Computed values

crystal	space group	system	functional	result
orthorhombic Nb1 Te5	Cmcm	neutral vacancy on the tellurium sublattice (6-fold site), 36 atoms/cell	rev-vdW-DF2	D(E) averaged from about 0.4 eV below to about 0.4 eV above E_F 0.424 states/eV per atom
tetragonal Al6 Co1 Rh3 Ru2	I4/mmm	neutral vacancy on the rhodium sublattice (8-fold site), 24 atoms/cell	SCAN+rVV10	D(E) averaged from about 0.4 eV below to about 0.4 eV above E_F 0.293 states/eV per atom
monoclinic Cu1 Sr2	C2/m	neutral oxygen interstitial, 36 atoms/cell	r2SCAN meta-GGA	D(E) averaged from about 0.4 eV below to about 0.4 eV above E_F 0.735 states/eV per atom
tetragonal Al1 Pd4 Sr2 Zn3	P-4m2	thallium substituting for aluminum, 1-in-4 replacement	r2SCAN meta-GGA	D(E) averaged from about 0.4 eV below to about 0.4 eV above E_F 0.397 states/eV per atom
tetragonal Ru1 Sc2 Zn4	P4/nmm	copper substituting for zinc, 1-in-16 replacement	r2SCAN+rVV10	D(E) averaged from about 0.4 eV below to about 0.4 eV above E_F 0.367 states/eV per atom
monoclinic Ga3 Y5	C2/m	-	BEEF-vdW	D(E) averaged from about 0.4 eV below to about 0.4 eV above E_F 1.003 states/eV per atom
Zn3Al	P4/mmm	-	HSE06 hybrid DFT	D(E) averaged from about 0.4 eV below to about 0.4 eV above E_F 0.282 states/eV per atom
cubic Ta1 Ti1 W2	F-43m	neutral vacancy on the tungsten sublattice (next to 4 Ti and 4 W), 32 atoms/cell	HISS	D(E) averaged from about 0.4 eV below to about 0.4 eV above E_F 0.850 states/eV per atom
rhombohedral Ba1 Rh1 Zn2	R3m	cobalt substituting for rhodium, 1-in-8 replacement	HSE06 hybrid DFT	D(E) averaged from about 0.4 eV below to about 0.4 eV above E_F 0.440 states/eV per atom
rhombohedral Ta2 V3 W1	R-3m	neutral vanadium antisite on the tungsten site, 24 atoms/cell	r2SCAN meta-GGA	D(E) averaged from about 0.4 eV below to about 0.4 eV above E_F 0.960 states/eV per atom
monoclinic Ca3 In3 Zn8	C2/m	-	r2SCAN+D3(BJ)	D(E) averaged from about 0.4 eV below to about 0.4 eV above E_F 0.345 states/eV per atom
infinite-layer CaCuO2	-	phosphorus substituting for oxygen, 1-in-16 replacement	DFT (PBEsol)	D(E) averaged from about 0.4 eV below to about 0.4 eV above E_F 0.289 states/eV per atom
orthorhombic Cu1 Hf4 Pd1	Cmmm	iron substituting for copper, 1-in-6 replacement	DFT (PBEsol)	D(E) averaged from about 0.4 eV below to about 0.4 eV above E_F 0.685 states/eV per atom
monoclinic Hf2 Mo1 S8 Sn1	C2/m	-	LAK	D(E) averaged from about 0.4 eV below to about 0.4 eV above E_F 0.379 states/eV per atom
cubic Cu3 Pt1	Pm-3m	lead substituting for copper, 1-in-24 replacement	DFT (PBEsol)	D(E) averaged from about 0.4 eV below to about 0.4 eV above E_F 0.353 states/eV per atom
tetragonal Ir1 La8 Pt5	I-4	hafnium substituting for lanthanum (next to 3 Pt), Hf doping level: 6.25%	r2SCAN meta-GGA	D(E) averaged from about 0.4 eV below to about 0.4 eV above E_F 0.785 states/eV per atom
tetragonal Ca2 O7 Ru2	I4_1/amd	tantalum substituting for ruthenium, 1-in-8 replacement	r2SCAN meta-GGA	D(E) averaged from about 0.4 eV below to about 0.4 eV above E_F 0.595 states/eV per atom
AlB2-type ZrB2	-	-	r2SCAN+SOC	D(E) averaged from about 0.4 eV below to about 0.4 eV above E_F 0.099 states/eV per atom
monoclinic As2 Cd1 Cu1 P2 Sr4	Cm	-	BEEF-vdW	D(E) averaged from about 0.4 eV below to about 0.4 eV above E_F 0.394 states/eV per atom
rhombohedral Co1 Ni1 Pt1 Si3	R3m	neutral vacancy on the platinum sublattice, 24 atoms/cell	r2SCAN meta-GGA	D(E) averaged from about 0.4 eV below to about 0.4 eV above E_F 0.474 states/eV per atom
hexagonal Se4 Ti3	P6_3/m	niobium substituting for titanium, 1-in-12 replacement	GFN1-xTB (tight binding)	D(E) averaged from about 0.4 eV below to about 0.4 eV above E_F 2.732 states/eV per atom
gersdorffite (NiAsS)	P2_13	neutral nickel antisite on the arsenic site, 24 atoms/cell	r2SCAN+rVV10	D(E) averaged from about 0.4 eV below to about 0.4 eV above E_F 0.428 states/eV per atom; spin polarization near the Fermi level -23.73 %; total magnetic moment per cell 5.691 μB; maximum local spin moment 1.118 μB
cubic Ga3 Ru1 Sc1	Pm-3m	cadmium substituting for gallium (14-fold site), 1-in-18 replacement	MS-PBEl	D(E) averaged from about 0.4 eV below to about 0.4 eV above E_F 0.368 states/eV per atom
Ba6PtSb2	P31m	-	DFT-LDA	D(E) averaged from about 0.4 eV below to about 0.4 eV above E_F 0.851 states/eV per atom